| Formula | Space group | Case | Method | Result |
|---|---|---|---|---|
| La2IrSi3 | P6/mmm | (0001) surface | DFT (r2SCAN) | surface energy 1.55 J/m2 |
| ThIr5 | P6/mmm, No. 191 | - | r²SCAN+rVV10 | energy of formation -0.43 eV/atom |